2H-MoS2 (space group P63/mmc), O on S's site next to O on S's site, 2H polytype, at the measured lattice, charge 0, D3h symmetry, local vibrational mode: the 3rd highest of 4, shared by the defect's O and O, 2-fold degenerate | RPBE (remark: may lie within the host's longitudinal optical band) | harmonic vibrational wavenumber: 475 cm-1
aqueous F⁻/NH$_{4}$⁺ cleavage of the Ge–Ge bond in GeH(OH)$_{2}$–GeH$_{3}$, a cluster model for germanium, 3 extra explicit H2O, [preassociated etchant] = 1 M, direct route, no adduct | LC-ωPBE-D3(BJ)/SMD//B3LYP-D4 (remark: this method missed its lab check; the change with temperature is unreliable; ωB97M-V's barriers for Ge and SiGe are far above those from measured etch rates) | log10(k$_{Eyring}$/s⁻¹) per bond at 80 °C with 1 mol/L pre-associated etchant: -9.2
an antiparallel bilayer of CdI2-type ZnCl2 with its upper layer shifted 1/6 of the cell's long diagonal from AbC CbA stacking, sites lettered from the bottom, anions in capitals, AbC AcB is at 1/3 | r²SCAN+rVV10 (remark: not checked against measurements) | E − E(AbC AcB): 29.91 meV per unit cell | d$_{int}$ (distance between the layers' facing atomic planes): 3.426 Å | potential step ΔV (upper minus lower vacuum): -0.7 mV
the reaction HfH(NH2)CpCl2* → HfHCpCl2* + NH2* on Hf/N-terminated HfN(100) | rev-vdW-DF2 | Hf-N bond length in the transition state (breaking bond): 3.00 Å | modulus of the imaginary harmonic frequency of the transition structure on a rigid slab: 201 cm-1 | net atomic Bader charges summed over the adsorbate in the transition state: -1.19 e | zero-point energy contribution to the forward activation barrier: -0.02 eV
amorphous SiOₓ with x = 1.75 (modelled as Si40O70), reaction Si-Si + HCl → Si-Cl + H-Si of one molecule with one Si-Si bond, at one 2.34 Å bond picked as typical, with the attacked Si bonded to 3 O and 1 Si, and the leaving Si to 3 O and 1 Si at angles of 102°, 115° and 120° to the bond | transition-state theory on r²SCAN+rVV10 (remark: not checked against measurements; the glass is a bond-switching model; other bonds change too; may be several orders of magnitude too high; the highest of 2 saddles; no tunnelling or back reaction) | log₁₀ k (k in s⁻¹, from the reactant complex, 25 °C): -13.9 | common logarithm of the rate per bond in s⁻¹ at sorption equilibrium with 1 bar of gas at 25 °C: -17.3
ordered Hf$_{0.5}$Zr$_{0.5}$O$_{2}$ (space group Pc, monoclinic), La–H complex (La$_{\mathrm{Zr}}$–H$_{\mathrm{i}}$), polar orthorhombic phase, Hf and Zr in alternate (001) planes, charge -1, spin 1/2, about C1 symmetry, nucleus: Zr with 7 O at 2.12 to 2.38 Å and 1 H at 2.43 Å, with the most spin | r²SCAN on HSE06 geometries (remark: hardly checked against measurements for such a metal; this charge is never the stable one; the orbital term is left out, and may be large; the isotropic part lacks core polarization; in a test radical the isotropic part was over 25% off the all-electron value) | b(⁹¹Zr) (axial hf coupling, A∥ = a + 2b): -9.82 MHz
MoSi2 (space group I4/mmm), interstitial Ir | r2SCAN (remark: not checked against measurements; may not be converged with the cell's size) | dissolution energy of Ir, referenced to bulk Ir: 4.37 eV
adsorbate-free Ta(110), surface Ta atom (bonded to 10 Ta, and to Mo and Cl of the adsorbate; level with the adsorbate-free surface's top heavy atom) beside reacted MoCl5 (split into Mo (on Ta) and 5 × Cl (on Ta)), θ = 0.81 nm⁻² | RPBE ΔSCF on r²SCAN+rVV10 geometries (remark: its lab check passed, but had no case like this; other products may be lower) | E$_{B}$(Ta 4f7/2) (E$_{F}$ = 0, calibrated to one experimental line): 21.89 eV | Ta 4f7/2 BE shift from the substrate signal: 0.32 eV